DFT results

r2SCAN+rVV10 predicts that a film of tetragonal MoO2(100) on orthorhombic perovskite BaTiO3(100) (remark: this method failed a lab check: work of separation) has an ideal work of separation of 0.55 J/m2.

r2SCAN+rVV10 predicts that a film of Fe(100) on Ag2ZnSnS4(001) has a shortest distance across the interface of 2.36 angstrom and an interfacial dipole of 0.12 eV.

r2SCAN+rVV10 with HSE06 band edges predicts that MgSiAs2(101) with a ZnGeAs2(101) overlayer, lattice match 2 (remark: not checked against measurements) has a ΔEv (ZnGeAs2 relative to MgSiAs2) of 0.69 eV and a ΔEc (ZnGeAs2 relative to MgSiAs2) of -0.04 eV.

r2SCAN+rVV10 gives Fm-3m TaC(100) on P63/mmc C(0001) an ideal work of separation of 0.52 J/m2, a shortest distance across the interface of 3.24 angstrom and a ΔΦ (TaC relative to C) of -0.68 eV.

r2SCAN+rVV10 gives a film of AlP(110) on GdTaO4(001) an ideal work of separation of 1.14 J/m2, a shortest distance across the interface of 1.78 angstrom and an interfacial dipole of 1.06 eV.

r2SCAN+rVV10 predicts that Pm-3m RuAl(111) on R-3m Bi2Se3(0001) (remark: this method failed a lab check: work of separation) has an ideal work of separation of 2.18 J/m2.

r2SCAN with hybrid band edges gives the a-Al0.8B0.2O1.09N0.27–GaN interface (remark: a learned potential made the glass; this method failed a lab check: barrier for electrons) a conduction band offset (barrier for electrons) of 2.617 eV.

r2SCAN+rVV10 with HSE06 band edges predicts that SrZn2As2(0001) with a HfO2(010) (Pbca) overlayer has a ΔEv (HfO2 relative to SrZn2As2) of -3.85 eV and a ΔEc (HfO2 relative to SrZn2As2) of 1.08 eV.

r2SCAN+rVV10 gives wurtzite-structured AlN(11−20) with a CoAl(110) overlayer (remark: this method failed its lab check) an ideal work of separation of 2.00 J/m2, a Wad (capped at 2γ_metal) of 2.00 J/m2 and a wetting angle of 105 deg.

r2SCAN+rVV10 with HSE06 band edges gives Sm(0001) on a CaF2(110) substrate (remark: this method failed a lab check: a barrier's change between two metals on one substrate; 4f levels left out) an electron injection barrier of 1.90 eV and a hole injection barrier of 7.60 eV.

r2SCAN+rVV10 gives a film of Nb3Sn(111) on CaAgAs(10-10) a shortest distance across the interface of 2.69 angstrom and an interfacial dipole of 0.10 eV.

r2SCAN+rVV10 gives Au(001) on Nb2O5(100) (B-type pentoxide structure) (remark: this method failed a lab check: a work of adhesion's change between two substrates) an ideal work of separation of 0.64 J/m2, a Wad (capped at 2γ_metal) of 0.64 J/m2 and a wetting angle of 123 deg.